First-principles data

We ran DFT (LDA) on In2Ga2SeTe3 in Fmm2 (-2.25% biaxial strain in the (001) plane) and found that its theoretical band gap E_g is 0.00 eV.
We ran DFT-PBE on ordered Cd0.5Zn0.5Te in P-4m2 (remark: doubtful) and found that its one-third of the trace of the high-frequency dielectric tensor is 9.289 and its directionally averaged long-wavelength refractive index is 3.048.
We ran DFT-PBEsol on LaLuF6 in P2/m and found that its K_0 is 76 GPa.
We ran DFT-r2SCAN on AgGaSeS in I212121 (-1% biaxial strain in the (001) plane) and found that its longest S bond length in the first coordination shell is 2.531 Å and its (001) out-of-plane strain is 1.456 %.